DFT results

Sc₂IrInO₈ (scandium iridium indium oxide) (Cmmm), point defect Liᵢ⁰, relative to the pure elements, supercell of 24 atoms | hybrid DFT (HSE06) (remark: doubtful: it includes the strain energy of another functional's geometry) | defect formation energy: -3.42 eV